{"compound": "O_N substitution in the TiN(111)/amorphous HfO₂/TiN(111) sandwich containing 5.2 extra O per nm²", "system": "within the electrode, d = 1.1 Å from interface 1, site with 6 Ti bonds, 8.6×10¹³ cm^-2", "method": "HSE06", "remark": "one site in one model; run without spin", "Bader charge of the O atom [e]": -1.52}